Calculated properties

| Compound | Space group | System | Method | Calculated energy band gap [eV] |
|---|---|---|---|---|
| Ba4Au3 | P-1, no. 2 | - | r2SCAN+SOC | 0.00 |
| Sr2Ni3Pd3Sn | P1, no. 1 | - | HSE06 | 0.00 |
| Ta2Ru | I4/mmm | (001) surface, 9.7 Å film | HSE06 | 0.00 |
| BaAuSn | P-6m2, no. 187 | (11-20)-oriented surface, 9.8 Å film | SG4 | 0.00 |
| PdSnSe2 | R-3m, no. 166 | (11-20)-oriented surface, 7.9 Å film | HSE06 | 0.00 |
| RhPt3 | P4/mmm, no. 123 | (110)-oriented surface, 7.8 Å film | LDA | 0.00 |
| In2GaPSb2 | P3m1, no. 156 | (11-20)-oriented surface, 8.7 Å film | PBEsol | 0.77 |
| Ba6Mg6As5PH6 | P31m, no. 157 | - | PBEsol | 1.45 |